Calculated properties

According to DFT (PBEsol), the (110) surface plane of tetragonal Y2CuGa (space group P4/mmm) (4.9 Å thick film) has a work function Φ of 3.3 eV.
At the DFT-LDA level, a (110)-oriented slab of Y3ScIn4 (approximately 10 Å thick) shows a work function Φ of 3.3 eV.
According to r2SCAN meta-GGA, a (101)-oriented slab of CoAu5 (roughly 11 Å in thickness, a {331} face of the cubic parent, outermost gold substituted with zinc) has a work function Φ of 4.6 eV.
According to DFT (PBEsol), the (100) surface plane of tetragonal Sr4Sb2O (space group I4mm) (12.3 Å thick film) has a work function Φ of 3.0 eV.